Crystal  System  Theory  Remark  Result
isolated HfO2(101) slab of 6 cation layers cleaved from the bulk polar orthorhombic Pmn21 phase  indexed to 3.4 Å × 5.1 Å × 3.8 Å, 1 H2O on each surface per 26 Å² of cell area, surfaces labelled according to the as-cut polarization  one-shot HSE06 on r2SCAN+rVV10 orbitals and geometries  the same calculation in r2SCAN+rVV10 missed its lab check; the film left that phase as it relaxed, and what it became depends on the search; rough, as the bare film leaves this phase  adsorption energy per H2O relative to the bare film (negative if favorable) -1.370 eV
slab model of the orthorhombic Pca21 ZrO2 (010) surface (free-standing, 6 cation layers)  c as the polar axis, uptake of 4 H2O per surface in a 27 Å² cell  r2SCAN+rVV10  this method missed its lab check; the bare film is only metastable  adsorption energy per H2O relative to the bare film (negative if favorable) -1.304 eV
slab model of the orthorhombic Pca21 Hf0.5Zr0.5O2 (101) surface (free-standing, 8 cation layers)  polar axis along c, alternating Hf/Zr layers, 3 F⁻ added to the positive face and 3 F substituted for O on the negative face per 1×2 cell (74 Å²)  r2SCAN on r2SCAN+rVV10 geometries  not checked against measurements; includes the effect of the field from its faces' net charge; the bare film is only metastable  total-energy change from the pristine slab per charge pair introduced at the surfaces, with HF as reactant and H2O as product (negative = exothermic) -3.418 eV